Calculated properties

crystal & symmetry & case & theory & remark & result \\
\hline
non-crystalline Si3N4 with 4.3 surface NH2 and 4.3 surface NH per square nanometer & - & MoCl5 adsorbed on a full inhibitor layer of CF3C2H4SH (bound by CF3C2H4SH + NH2* → C3H4SF3* + NH3; 3.4 per nm²), 1.16 nm² cell, gas at 10 Pa & transition-state theory on HSE06-D3(BJ)//r2SCAN+rVV10 & not checked against measurements; one patch of a glass that a learned potential made; the slab has a lower form; with estimated vibrations & log10(θ) at adsorption-desorption equilibrium for the intact molecule, 400 °C, reactions ignored -9.1 \\
the gas-phase reaction MoOF4 + HOSiH2OSiH2OH → Mo(OSiH2OSiH2OH)(OH)F4 & - & second reactant: a molecular model of a pair of neighbouring silanols; surface modeled: silica & ωB97X-D3(BJ) & - & d(H–O) of the broken bond in the product 3.13 Å; H–O Mayer bond order in the product (broken bond) 0.00; new Mo–O bond length in the product 1.83 Å; Mayer bond index for the Mo-O bond formed in the product 1.02; new H–O bond length in the product 1.00 Å; Mayer bond index for the H-O bond formed in the product 0.86 \\
gaseous InHEt2 & - & name: diethylhydridoindium & PBE0-D3(BJ)//ωB97X-D3(BJ) & not checked against measurements & vertical ionisation energy (VIE) 8.39 eV; adiabatic IE 7.62 eV; adiabatic electron affinity EA_ad 0.38 eV; vertical detachment energy of the anion 1.05 eV \\
α-Al2O3 & R-3c, no. 167 & As-for-O substitution (As_O), charge +1 & r²SCAN & such values missed their lab check, which had only other elements & Al 2p E_B(defective) − E_B(pristine) in the initial-state picture for an atom 2.2 Å from the defect centre -0.06 eV; initial-state Al 2p core-level binding-energy shift relative to the perfect crystal (single atom 2.3 Å from the defect center, lower value of the 2 inequivalent sites at that distance) -0.25 eV; initial-state Al 2p core-level shift (CLS, binding-energy scale) from pristine bulk for one atom in the shell 2.3 Å from the defect center, higher in value of the shell's 2 site classes -0.14 eV; Al 2p E_B(defective) − E_B(pristine) in the initial-state picture for an atom 2.7 Å from the defect centre 0.61 eV; Al 2p E_B(defective) − E_B(pristine) in the initial-state picture for an atom 3.1 Å from the defect centre 0.64 eV; Al 2p E_B(defective) − E_B(pristine) in the initial-state picture for an atom 4.3 Å from the defect centre 0.62 eV \\
gaseous LuF3 & - & name: lutetium trifluoride & CCSD(T)//ωB97X-D3(BJ) & not checked against measurements & vertical ionisation energy (VIE) 14.06 eV; adiabatic IE 12.79 eV; E(neutral) − E(anion) with both at the neutral equilibrium geometry 0.88 eV; adiabatic electron affinity EA_ad 1.23 eV; vertical detachment energy of the anion 1.40 eV \\
hybrid organosilica glass (SiCOH) with CH2 substituted for one in four bridging oxygens (simulation cell Si32C16O48H32) & - & reaction Si-C + HCl → Si-Cl + H-C of one molecule with one Si-C bond, mean over 3 typical bonds & r2SCAN on r2SCAN+rVV10 geometries & the same calculation in r2SCAN+rVV10 missed its lab check on reaction energies; the glass is a bond-switching model & reaction energy relative to the gas-phase molecule and the pristine glass (negative = exothermic) 0.47 eV \\
W (110), bare & - & reaction MoCl5 → MoCl4* + Cl* at a full inhibitor layer of 1-hexyne (bound by BuCCH → C6H9* + ½ H2; 5.4 per nm²), less one molecule per cell,, 1.48 nm² cell, gas at 10 Pa & transition-state theory on optB88-vdW//r2SCAN+rVV10 & not checked against measurements; an unconfirmed saddle; other bonds change too; the inhibitors move aside, over an unknown barrier; the top may be a constrained point on the way into the layer; with estimated vibrations & log10 of the rate constant of the reverse reaction in s⁻¹ at 400 °C 11.3 \\
H–O bond cleavage in adsorbed OH, leaving H* and O*, on TaSi2(10-12) with Si termination & - & - & rev-vdW-DF2 & not checked against measurements; the surface itself rearranges & ΔE_rxn (species adsorbed separately) -0.73 eV \\
anion dissociation (RhO2⁻ → RhO + O⁻, gas phase) & - & - & ωB97M-V//ωB97X-D3(BJ) & not checked against measurements; unsure, as CCSD(T) disagrees & reaction energy for dissociation at 0 K 4.99 eV \\
host Zn-O bond close to the interface of an amorphous HfO2 film on amorphous InGaZnO4 & - & 0.4 Å into the amorphous HfO2 from interface 1, total charge 0, reaction: among the atoms of Zn-O + HF, a step that breaks Ga-O, Ga-O, Zn-O, Zn-O, O-H, Hf-O and Hf-O and forms Zn-O, O-H and Hf-O & r²SCAN & one path at one site in one model; not checked against measurements & initial-state energy on the reaction path, measured from the bare neutral site and isolated HF -1.30 eV; energy of the reaction-path end point relative to the neutral site and HF at infinite separation -1.46 eV \\
gaseous YS & - & name: yttrium monosulfide & ωB97M-V//ωB97X-D3(BJ) & - & Y 5s weight in the excess-electron MO of the relaxed anion 78 %; Y 4d weight in the excess-electron MO of the relaxed anion 5 %; portion of the geometry-optimised anion's extra-electron orbital falling outside the shells occupied in the free atoms 12 %; root-mean-square radius of the excess electron's orbital at the optimized anion geometry 2.5 Å \\
tetragonal YAu2Si2 & I4/mmm, no. 139 & - & r2SCAN + SOC & not checked against measurements & ballistic-limit conductance per cross-sectional area, current crossing the (001) plane 0.426 ×10¹⁵ S/m²; ballistic-limit conductance per cross-sectional area, current crossing the (100) plane 0.413 ×10¹⁵ S/m²; ballistic-limit conductance per cross-sectional area, current crossing the (110) plane 0.404 ×10¹⁵ S/m²; ballistic-limit conductance per cross-sectional area, current crossing the (101) plane 0.424 ×10¹⁵ S/m²; ballistic-limit conductance per cross-sectional area, current crossing the (111) plane 0.412 ×10¹⁵ S/m²; mean ballistic G/A, averaged over all planes 0.427 ×10¹⁵ S/m² \\
the gas-phase dissociative ionization e⁻ + YCl2(OEt) → YCl2⁺ + OEt + 2 e⁻ & - & - & r2SCAN-D4//ωB97X-D3(BJ) & not checked against measurements; a structure keeps a stray imaginary mode & thermochemical threshold at 0 K 11.36 eV \\
the reaction AlH2Cl* → AlHCl* + H* on Al-terminated Al3Ti(110) & - & - & optB88-vdW//rev-vdW-DF2 & the same calculation in rev-vdW-DF2 missed its lab check & forward activation barrier from the adsorbed reactant 0.43 eV; apparent activation energy relative to the gas-phase reactant -1.41 eV \\
oxidative addition Pt(CH3)2(CO)(g) + NH3(g) → PtH(CH3)2(NH2)(CO)(g) & - & - & PBE0-D3(BJ)//ωB97X-D3(BJ) & the same calculation in ωB97M-V missed its lab check on transition metals' reaction enthalpies; a species has a lower, rearranged form & reaction enthalpy ΔH_r (298 K) 46.7 kJ/mol \\
O vacancy in the vicinity of the a-InGa3Zn2O8/a-Al2O3 interface & - & 4.9 Å into the amorphous InGa3Zn2O8 from interface 1, at a site bonded to 1 Ga + 1 In + 1 Zn & TASK & one site in one model; the glass itself may hold the carrier; a lower structure may be missing; the same calculation in HSE06 missed its lab check & thermodynamic transition level ε(+2/0) relative to the valence band maximum of amorphous InGa3Zn2O8 2.02 eV \\
O–O-preserving pathway for Zr–N cleavage by H2O2(aq) in a ZrF3-NHZr(OH)3 cluster representing the oxidized surface of zirconium nitride & - & 3 further explicit waters, etchant at 1 mol/L, a path on which the metal first binds the new group & ωB97M-V/SMD//B3LYP-D4 & this method missed its lab check; the metal has fewer neighbors than in many solids, so may react far more easily than its film; the metal may hold too few waters; ωB97M-V's barriers on metals are below measured ones; forms with a further bridge, which can be much lower, were left out & ΔG‡(25 °C, largest rise from reactants or any earlier minimum) 52.9 kJ/mol; log10 of the reaction rate per bond in 1/s from the Eyring equation at 25 °C with 1 M etchant 3.5 \\
otherwise H-saturated Si(110) & - & reaction Si2H6(g) → SiH3* + SiH3* (dissociative adsorption; SiH3 goes to the Ge atom and SiH3 to the Si atom) at two bonded surface atoms (bare Si and bare Ge), 1.25 nm² cell & rev-vdW-DF2//r2SCAN+rVV10 & not checked against measurements & pre-reaction adsorption energy, negative when bound -0.43 eV; reaction energy with the separated reactants as the zero of energy, to the product -1.98 eV \\
Al(CH3)3F adsorbed on the Al/Rh termination of RhAl(110) & - & - & rev-vdW-DF2 & this method missed its lab check; some starts fell apart, so it may be short-lived & ΔE_form (ref. Al(s), CH4(g), HF(g), H2(g)) -0.36 eV \\
lanthanum-doped Hf0.5Zr0.5O2 in the polar Pca2_1 phase, La on 6.25% of cation sites with compensating V_O on 1.56% of O sites & - & (001) film at -1% biaxial strain, one quasi-random Hf15Zr15La2O63 cell, single domain, axis 1 the long one and 3 along the polarization as counted from fluorite & LDA & not checked against measurements & stiffness tensor element c44 87 GPa; stiffness tensor element c55 88 GPa; stiffness tensor element c66 124 GPa \\
Mo(110) (clean) vs. a-SiO2 (4.1 OH nm⁻²) & - & initial uptake of MoCl5 after the inhibitor 3-hexyne (100 Pa; a full layer wherever it stays), precursor at 10 Pa & transition-state theory on rev-vdW-DF2//r2SCAN+rVV10 (no better than guessing on published processes) & this method missed its lab check on sticking probabilities; first steps on ideal surfaces, not a film's selectivity; one patch of a glass that a learned potential made; the limits are for a further step that takes 1 s or no time; the slab has a lower form; this approach missed its lab check on selectivity; uptake on Mo(110) is rough; uptake on SiO2 may be too low & lower bound on log10(r_uptake on Mo(110) / r_uptake on SiO2) at 250 °C -1.0; lower bound on log10(r_uptake on Mo(110) / r_uptake on SiO2) at 400 °C -3.8; lower bound on log10(r_uptake on Mo(110) / r_uptake on SiO2) at 550 °C -5.6; log10(uptake rate on Mo(110) / uptake rate on SiO2) at 250 °C, upper limit 1.8; log10(uptake rate on Mo(110) / uptake rate on SiO2) at 400 °C, upper limit 1.7; log10(uptake rate on Mo(110) / uptake rate on SiO2) at 550 °C, upper limit 1.4 \\
amorphous In-Ga-Zn oxide (In:Ga:Zn = 4:2:3) & - & O atom (bonded to 1 In and 2 Ga at 1.88 to 2.18 Å), defect-free, quenched sample 2 & r2SCAN with semicore states & such values missed their lab check; a learned potential made the glass & ¹⁷O quadrupole coupling constant (C_Q) 5.41 MHz \\
Hf-substituted SnO2 (P42/mnm, Sn-site dopant fraction x = 4.17%, N_Hf = 1.1×10²¹ cm⁻³) & - & periodic array of neutral dopants, at the undoped r2SCAN lattice, no spin-orbit coupling & r²SCAN & the same calculation in HSE06 missed its lab check & theoretical ΔE_g on doping (host-like band edges) 0.158 eV \\
Al(EtCp)(CH3)2 adsorbed on Al/Co-terminated CoAl(110) & - & - & detailed balance with unit sticking on rev-vdW-DF2 & this method missed its lab check on binding energies; some starts fell apart, so it may be short-lived & log10(k_des/s⁻¹) at 200 °C -7.2; log10(k_des/s⁻¹) at 300 °C -2.2; log10(k_des/s⁻¹) at 400 °C 1.2 \\
tetragonal ZrSiO4 & I41/amd, no. 141 & Br-for-O substitution (Br_O) & DD-RSH-CAM & this method missed its lab check & charge-state transition level (1+/1−) referenced to the VBM 6.03 eV; charge-state transition level (1+/1−) under the CBM 1.95 eV \\
the aqueous equilibrium [WO2(H3SiO4)(OH)(H2O)2] ⇌ [WO3(H3SiO4)]⁻ + 2 H2O + H⁺ & - & ligand, in any protonation state: silicate & ωB97M-V/C-PCM//B3LYP-D4 with no outer waters and a literature proton hydration energy & the same calculation in ωB97M-V/SMD missed its lab check & dissociation constant (pKa, 25 °C) 2.6 \\
aqueous cleavage of the Si-C bond of Si(OH)3-CH2OH (a cluster model of a low-k film, as made or after a plasma) by F⁻ & - & 3 further explicit waters, etchant at 1 mol/L, associative path & ωB97M-V/SMD//B3LYP-D4 & this method missed its lab check & electronic energy ΔE of the prereaction complex referenced to the free reactants -65.6 kJ/mol; relative electronic energy of TS1 (Si–F bond forming, separated reactants = 0) -48.2 kJ/mol; adduct-intermediate electronic energy measured from the reactants at infinite separation -58.5 kJ/mol; relative electronic energy of transition state 2 (Si-C scission and H transfer, separated reactants as zero) 66.6 kJ/mol; ΔE_el(separated reactants → product complex) -163.2 kJ/mol \\
gas-phase dissociative electron attachment e⁻ + TaCl4(StBu) → TaCl4⁻ + StBu & - & - & PBE0-D3(BJ)//ωB97X-D3(BJ) & not checked against measurements; a ground state's spin is unsure & thermochemical threshold at 0 K 0.96 eV \\
bare (0001)-oriented ruthenium surface & - & C atom (bonded to H, 2 C and Pt; one of 2 alike) of intact adsorbed Pt(MeCp)Me3, coverage 0.99 per nm² & r2SCAN ΔSCF on r2SCAN+rVV10 geometries & not checked against measurements; partly dissociated, with a bond stretched by over 18%; at best metastable, as a reacted form is lower & core-level C 1s binding-energy shift (relative to C bonded to H, 2 C and Pt in gaseous Pt(MeCp)Me3, 1.41, 1.43 and 2.33 Å from its heavy neighbours, after adding the adsorbate-free surface's work function) -0.93 eV; initial-state part of the C 1s shift (relative to C bonded to H, 2 C and Pt in gaseous Pt(MeCp)Me3, 1.41, 1.43 and 2.33 Å from its heavy neighbours, after adding the adsorbate-free surface's work function) 1.48 eV; final-state (screening) part of the C 1s shift (relative to C bonded to H, 2 C and Pt in gaseous Pt(MeCp)Me3, 1.41, 1.43 and 2.33 Å from its heavy neighbours, after adding the adsorbate-free surface's work function) -2.41 eV \\
adlayer of Me-amd on Si-terminated MnP-type RhSi(011) (axes b < a < c) & - & 1.58 nm² cell, Me-amd: N,N'-dimethylacetamidinate & rev-vdW-DF2 & - & Φ at 0.6 adsorbates per nm² 3.75 eV; mean net charge per adsorbate from Bader analysis, coverage 0.6 per nm² -0.84 e; Φ at 1.3 adsorbates per nm² 3.03 eV; mean net charge per adsorbate from Bader analysis, coverage 1.3 per nm² -0.88 e; Φ at 1.9 adsorbates per nm² 2.70 eV; mean net charge per adsorbate from Bader analysis, coverage 1.9 per nm² -0.83 e \\
amorphous form of Ga2O3 & - & Ga atom (bonded to 5 O; 2.33 Å from the defect) at an O vacancy holding one H (charge +1; as H on metal; the missing O was bonded to 3 Ga; nearest metals Ga at 1.9 Å, Ga at 2.2 Å, Ga at 2.3 Å, Ga at 3.3 Å and Ga at 3.7 Å) & LAK on r2SCAN geometries & such values missed their lab check; a learned potential made the glass; the sign means little, as η is near 1 & gallium-71 quadrupolar coupling C_Q 26.3 MHz \\
IrAl & Pm-3m & antisite disorder, long-range order parameter 0.00, where 1 is ordered and 0 random & GGA-PBEsol & the lattice partly rebuilt itself on relaxing; a cell changed shape, which a film might not allow & typical Al–Al nearest-neighbor distance 2.66 Å; typical d_NN(Al→Ir) 2.48 Å; typical Ir–Ir nearest-neighbor distance 2.70 Å \\